First-principles data

crystal & symmetry & functional & result \\
\hline
Rb2LiPbCl5 & Cmc21 & r²SCAN+rVV10 & nearest neighbours (Li–Cl) 2.28 Å; nearest neighbours (Pb–Cl) 2.74 Å; nearest neighbours (Rb–Cl) 3.19 Å \\
C14H12B2F8N2O2 & P21/c & r²SCAN+rVV10 & nearest neighbours (C–H) 1.08 Å; nearest neighbours (C–O) 1.22 Å; nearest neighbours (C–N) 1.34 Å; nearest neighbours (C–C) 1.38 Å; nearest neighbours (B–F) 1.40 Å \\
Cu5Ga & R32 & r2SCAN & nearest neighbours (Cu–Cu) 2.55 Å; nearest neighbours (Cu–Ga) 2.56 Å \\
sudburyite (PdSb) & - & r2SCAN & nearest neighbours (Pd–Sb) 2.76 Å \\
La2RhIr & Amm2 & r2SCAN & nearest neighbours (Rh–Ir) 2.86 Å; nearest neighbours (La–Ir) 2.96 Å; nearest neighbours (La–Rh) 2.96 Å \\
Pt6SnBi & P4/mmm & r2SCAN & nearest neighbours (Pt–Pt) 2.82 Å; nearest neighbours (Pt–Sn) 2.82 Å; nearest neighbours (Pt–Bi) 2.90 Å \\
C32H28N10O4S2 & P-1 & r²SCAN+rVV10 & nearest neighbours (H–N) 1.01 Å; nearest neighbours (C–H) 1.08 Å; nearest neighbours (C–C) 1.21 Å; nearest neighbours (C–N) 1.33 Å; nearest neighbours (O–S) 1.44 Å \\
Ca2LaAg2 & P4/mbm & r2SCAN & nearest neighbours (Ag–Ag) 2.81 Å; nearest neighbours (La–Ag) 3.17 Å; nearest neighbours (Ca–Ag) 3.28 Å \\
ScHfNi & Pnma & r2SCAN & nearest neighbours (Hf–Ni) 2.49 Å; nearest neighbours (Sc–Ni) 2.55 Å \\
Ce2AuS4 & C2/m & r²SCAN+rVV10 & nearest neighbours (Au–S) 2.29 Å; nearest neighbours (Ce–S) 2.74 Å \\
Ca2AgOsO6 & R3 & r2SCAN & nearest neighbours (Os–O) 1.86 Å; nearest neighbours (Ag–O) 2.23 Å; nearest neighbours (Ca–O) 2.26 Å \\
Y2VCo16 & R3m & r2SCAN & nearest neighbours (V–Co) 2.27 Å; nearest neighbours (Co–Co) 2.37 Å; nearest neighbours (Y–Co) 2.92 Å \\
Ti2PtCu & P4/mmm & r2SCAN & nearest neighbours (Ti–Cu) 2.74 Å; nearest neighbours (Ti–Pt) 2.74 Å \\
Ca3Al2Ge4 & C2/m & r2SCAN & nearest neighbours (Ge–Ge) 2.42 Å; nearest neighbours (Al–Ge) 2.56 Å; nearest neighbours (Ca–Ge) 3.01 Å \\
CaFeP2O7 & P21/c & r²SCAN+U & nearest neighbours (P–O) 1.52 Å; nearest neighbours (Fe–O) 2.01 Å; nearest neighbours (Ca–O) 2.36 Å \\
Sc3MgNi & P21/m & r2SCAN & nearest neighbours (Sc–Ni) 2.49 Å; nearest neighbours (Sc–Mg) 3.09 Å \\